At the r²SCAN level, Sc5FeTe6 (space group P-31m) shows a D(E) averaged from about 0.4 eV below to about 0.4 eV above EF of 0.675 states/eV per atom, a spin polarization P close to the Fermi level of -16.89 % and a highest spin moment of any atom of 2.932 μB.